DFT results

Crystal & Symmetry & Case & Theory & Calculated least direct gap [eV] \\
\hline
Bi$_3$(TeO$_6$)(BO$_3$) & P6$_3$ & on the r2SCAN structure & an optimally tuned hybrid with spin-orbit coupling & 4.12 \\
orthorhombic BaZn$_2$As$_2$ & - & on the r2SCAN structure & G₀W₀@r2SCAN & 0.95 \\
ferrous bromide & P$\bar{3}$m1 & - & r2SCANh & 2.46 \\
lead chlorapatite (Pb$_5$(PO$_4$)$_3$Cl) & - & - & HSE06, corrected for spin-orbit coupling & 4.46 \\